DFT results

Compound; Symmetry; System; Functional; Remark; Result; expt.
CsBC7; Amm2, #38; -; PBEsol; -; "lattice constant a 5.937 Å; lattice constant b 5.057 Å; lattice constant c 8.751 Å; density 2.879 g/cm³; mean distance to the nearest neighbour 1.640 Å; mean distance from Cs to its 12 nearest neighbours 3.321 Å"; -
BiSb3Se6; Cm, #8; neutral Bi-on-Sb antisite (site 3 of 3), 30-atom cell; r2SCAN+D3(BJ); -; "mean outward shift of the defect site's first shell of neighbours 0.054 Å; largest shift of a host atom 0.094 Å"; -
SrEuSi2Ge2; Imm2, #44; -; PBEsol; -; magnetic moment 1.13 μB per atom; -
B2 LiPd(110) surface; -; 4.2 Å film; PET-OMat-S (machine-learned potential); -; surface energy 0.95 J/m²; -
As4P3I3; Cm, #8; sheet, 4 layers; PET-OMat-S+D3(BJ) (machine-learned potential); -; cleavage energy 0.40 J/m²; -
GeSi4; R3m, #160; neutral Si interstitial, 30-atom cell; PBEsol; -; largest shift of a host atom 0.210 Å; -
InTe; Fm-3m; neutral O interstitial, 32-atom cell; PBEsol; -; largest shift of a host atom 0.576 Å; -
Pb2SSe; R-3m, #166; -; PBE; -; "lattice constant a 4.316 Å; lattice constant c 21.14 Å; density 7.675 g/cm³; mean distance to the nearest neighbour 3.033 Å; shortest distance between two atoms 3.013 Å"; -
IrCoAl2; Fm-3m, #225; -; RPBE; -; "density of states within about 0.2 eV of the Fermi level 0.395 states/eV per atom; mean Fermi velocity 3.436 10⁵ m/s"; -
Si9C; R3m; N substituting for C, 1 in 4; PBEsol; -; "lattice constant a 3.744 Å; lattice constant c 45.53 Å; mean distance from the doped site to its nearest neighbour 1.679 Å; change in volume per atom 1.931 %"; -
Ni3Cd2Sn2(001) surface; C2/m, #12; 14.7 Å film; r2SCAN; -; work function 4.24 eV; -
In3As2Sb; P1; Ga substituting for In (site 4 of 6), 1 in 12; PET-OMAD-S (machine-learned potential); -; substitution energy -0.12 eV; -
TaRu3; Pm-3m; (111) surface, 6.7 Å film; r2SCAN; doubtful: it includes the strain energy of another functional's geometry; surface energy 2.54 J/m²; -
B2 CoAl(110) surface; Pm-3m, #221; 12.0 Å film; revPBE; doubtful: it includes the strain energy of another functional's geometry; surface energy 1.97 J/m²; -
beta-WP2(010) surface; -; 5.6 Å film; PBE; -; surface energy 1.35 J/m²; -
RbLiS; P4/nmm, #129; Sb substitutional on S, 1 in 8; optB88-vdW; -; "net spin moment of the cell 1 μB; largest spin moment on one atom 0.586 μB"; -
AuAg3Cu8Sn4; Cm, #8; Pt substitutional on Ag (next to 1 Ag, 7 Cu and 4 Sn), 1 in 6; PBE; -; "lattice constant a 11.51 Å; lattice constant b 8.921 Å; lattice constant c 5.804 Å; mean distance from the doped site to its 12 nearest neighbours 2.816 Å; change in volume per atom -0.718 %"; -
ThRu2Ge2; I4/mmm; -; MACE-MPA-0 (machine-learned potential); -; volume 18.4 Å³ per atom; -
Y2C2IBr; -; Se substituting for Br in a sheet, 1 in 4; PBE; -; "lattice constant a 3.878 Å; lattice constant b 7.144 Å; height between the outermost atoms 6.801 Å; mean distance from the doped site to its 3 nearest neighbours 2.796 Å; change in area per atom 0.232 %"; -
SnS2; -; sheet; PBE0@PBE; -; electron affinity 4.67 eV; -
InGa2P3; P63mc; (10-10) surface, 6.8 Å film; r2SCAN; -; theoretical smallest direct gap 1.486 eV; -
wurtzite AlAs(10-10) surface; -; 14.0 Å film; r2SCAN; -; surface energy 0.77 J/m²; -
Ge2Si5C(100) surface; I-4, #82; 7.9 Å film; PBEsol; -; work function 4.69 eV; -
Sn2BiSb3Te8; Pm, #6; sheet, 1 layer; PET-OMat-S (machine-learned potential); doubtful: it includes the strain energy of another functional's geometry; formation energy -0.20 eV per atom; -
WC-type NbN(11-20) surface; -; 13.3 Å film; AM05; -; theoretical band gap 0.00 eV; bulk NbN (phase not stated): band gap = 0 eV (a metal, no gap)
MgZnSn2O6; R3, #146; Sb substitutional on Sn (site 2 of 2), 1 in 8; MACE-MPA-0 (machine-learned potential); -; substitution energy 0.80 eV; -
Heusler LiPd2Ge; Fm-3m, #225; -; PBEsol; -; density of states within about 0.4 eV of the Fermi level 0.450 states/eV per atom; -
Ag; Fm-3m; (111) surface, 12.0 Å film; SCC-DFTB (tight binding); -; surface energy 1.08 J/m²; Ag (Fm-3m): mean surface energy = 1.1 J/m²
YScIn2Al2N6; P3m1, #156; neutral missing Al atom (site 2 of 2), 36-atom cell, from the pure elements; PBEsol; -; formation energy 7.47 eV; -
Be2Ir4GaAl; R-3m, #166; neutral missing Be atom, 32-atom cell, from the pure elements; r2SCAN; -; formation energy 2.82 eV; -
BaSr3Zr4O12; Im-3m, #229; -; PBE; -; highest zone-centre vibration of the computed cell 780.1 cm⁻¹; -
MgGeO3; C2/m; (100) surface, 6.2 Å film; PBEsol; -; surface energy 0.34 J/m²; -